With BLYP, we obtain for tetragonal ordered ZrIn<sub>0.5</sub>Al<sub>0.5</sub> [I-4m2, #119] a density of states within about 0.2 eV of the Fermi level of 0.611 states/eV per atom and a mean Fermi velocity of 3.055 10⁵ m/s.